With hybrid DFT (HSE06), we obtain for LaRhAl5 in P4/mmm a density of states within about 0.4 eV of the Fermi level of 0.228 states/eV per atom.
Calculations on calcium tin oxide in R-3 with hybrid DFT (HSE06) yield a formation energy of -2.30 eV/atom.
With DFT (r2SCAN), we obtain for BiAsSe in Pnma a density of states within about 0.4 eV of the Fermi level of 0.078 states/eV per atom.
With DFT-PBEsol, we obtain for Ni3Al2 in Fdd2 a formation energy of -0.53 eV/atom.
With DFT (LDA), we obtain for Cs3RbK2Sb2 in P3m1 (remark: doubtful: it includes the strain energy of another functional's geometry) a formation energy of -0.56 eV/atom.
With GAM, we obtain for RhTeS2 (11-20) in R-3m (film thickness 7.1 Å) a theoretical band gap of 0.00 eV.
With DFT-PBEsol, we obtain for the point defect Ge_Sn in MnCo2Sn in P4/mmm (x_Ge = 25%) a density of states within about 0.4 eV of the Fermi level of 0.543 states/eV per atom, a spin polarisation near the Fermi level of 33.40 %, a net spin moment of the cell of 20.01 μB and a largest spin moment on one atom of 3.115 μB.
With DFT (LDA), we obtain for Mg3Y3AuCu2 (10-10) in P-62m (film thickness 19.2 Å) a theoretical band gap of 0.00 eV.
Calculations on the (001) surface of Y2Al in Pnma (18.7 Å film) with mBEEF yield a work function of 3.45 eV.
With DFT (r2SCAN), we obtain for the (001) surface of Sn2GeSi in P21/m (20.9 Å film, hydrogen-capped) a distance between the film's outermost nuclei other than H of 18.33 Å and a shortest distance between two atoms other than H of 2.388 Å.
Calculations on Ga4Ge4TeS3 in Pm with rev-vdW-DF2 yield an energy of mixing from GaGeTe and GaGeS in the R-3m structure of 8.430 meV/atom.
Calculations on MoPt3Cu2 (110) in P4/mmm (film thickness 11.7 Å) with vdW-DF yield a work function of 4.92 eV.
Calculations on manganese metal (0001) in P63/mmc (film thickness 9.9 Å) with PBEsol+DMFT yield a largest lasting moment of a d shell in the paramagnet of 0.777 μB, a largest instantaneous moment of a d shell of 2.307 μB and a mass enhancement of the quasiparticles of 1.712.
With hybrid DFT (HSE06), we obtain for EuGa4 (100) in I4/mmm (film thickness 4.3 Å) (remark: doubtful: it includes the strain energy of another functional's geometry) a surface energy of 0.80 J/m2.
Calculations on Fe2Si3Ge5As3P5 in P1 with r2SCAN+rVV10 (remark: doubtful: it includes the strain energy of another functional's geometry) yield an energy of mixing from Fe2Si8As3P5 and Fe2Ge8As3P5 in the P1 structure of 13.45 meV/atom.
With PET-OMat-S (machine-learned potential), we obtain for Ta2NbCN2 in P3m1 a volume of 11.2 Å³/atom.
With DFT-PBEsol, we obtain for chalcopyrite silver aluminum disulfide in I-42d a bulk modulus of 75 GPa.
With DFT-PBEsol, we obtain for V2Ru in P-3m1 (remark: without LO-TO splitting) a highest zone-center phonon frequency of 297 cm-1.
With DFT (r2SCAN), we obtain for TiAu8 in I4/mmm a density of 17.23 g/cm³, a mean distance to the nearest neighbour of 2.844 Å, a lattice constant a of 8.892 Å, a lattice constant c of 3.959 Å and a mean distance from Au to its 12 nearest neighbours of 2.917 Å.
With DFT-PBEsol, we obtain for a neutral Ba vacancy (11-fold site) in Ba2SiS4 in P21/m (28-atom cell, from the pure elements) (remark: doubtful) a formation energy of 7.47 eV.
With DFT-PBEsol, we obtain for CoPtF6 (10-10) in R-3 (film thickness 7.2 Å) a theoretical band gap of 0.00 eV.
Calculations on tin sesquiselenide in R-3m with LDA (VWN) yield a theoretical band gap of 0.00 eV.
With DFT (r2SCAN), we obtain for Hf6CuAs2 (10-10) in P-62m (film thickness 6.3 Å) a surface energy of 1.87 J/m2.
Calculations on the neutral point defect Va_S (site 1 of 2) in a sheet of HfTiSnS6 (cell size N_atoms = 36) with DFT (r2SCAN) yield an electron affinity of 5.58 eV.